Simulation summary

Boltzmann equation in r2SCAN+U predicts that NiSnF4 in P-1 has a share of the lattice thermal conductivity that is tunnelling between modes at 300 K by the Boltzmann equation in r2SCAN+U of 34.75 % and a mean width of the phonons, as a share of their frequency, in r2SCAN+U at 300 K of 7.1 %.